r²SCAN predicts that ScMnCoB2 (I-4m2) has a Bader partial charge averaged over Sc sites of 1.64 e, a Bader partial charge averaged over Mn sites of 0.43 e, a Bader partial charge averaged over Co sites of -0.23 e and a Bader partial charge averaged over B sites of -0.92 e.